Calculated properties

With r²SCAN+rVV10, we obtain for HfSSe (space group C2/m) a calculated Eg of 0.8 eV.
With r2SCAN meta-GGA, we obtain for HgPtF6 (space group R-3) a calculated Eg of 2.3 eV.